Compound; Space group; System; Theory; Theoretical Eg [eV]
Ag7Cu3; P4/mmm; (101) face, film 8.5 angstroms in thickness; TASK; 0.00
InGa3AlP5; Cm; (010) face, film 7.8 angstroms in thickness; HSE06; 2.01
Sb6SSe3Te5; Cm; sheet, 2 layers; HISS; 0.85
SrTeF6; C2/m; -; HISS+SOC; 5.89
Nb2Rh2InSb; I-42d; (110) face, film 8.7 angstroms in thickness; MGGAC; 0.00
TaPt2SeS4Te; Cm; -; vdW-DF3-opt1; 0.00
CoPt5; P4/mmm; (101) surface, 10.6 Å film; SOGGA; 0.00
HfIrSn; -; (110) film, about 9 Å thick; LDA; 0.00
V3WCr; C2/m; (001) face, film 17.5 angstroms in thickness; HSE06; 0.00
ScTaAu8; P4/m; -; AM05; 0.00
YZrAs; I4/mmm; -; HSE06; 0.00
FeNi5; Cmmm; (010) surface, 10.4 Å film; PBEsol+DMFT; 0.00